Task: estimate the r2SCAN on r2SCAN+rVV10 geometries result for a surface Rh atom (bonded to 9 Rh, and to N of the adsorbate; 0.1 Å above the adsorbate-free surface's top heavy atom) beside reacted SiH(NMe2)3 (split into C6H18N3Si (on Rh) and H (on Rh)) on pristine Rh(111) (coverage 1.01 × 10¹⁴ cm⁻²) (remark: other products may be lower).
Answer: net Bader charge of the rhodium atom in the ground state 0.08 e and Bader atomic charge q(Rh) in the core-hole final state, hole charge counted -0.04 e